compound  space group  method  density [g/cm^3]  energy relative to competing phases [meV per atom]  cohesive energy Ec [eV per atom]
tetragonal FeCuSr2N2  P4_2/mnm  DFT-r2SCAN  5.08  78  4.17
monoclinic BaBiO4B  C2/m  DFT-r2SCAN  6.75  81  5.44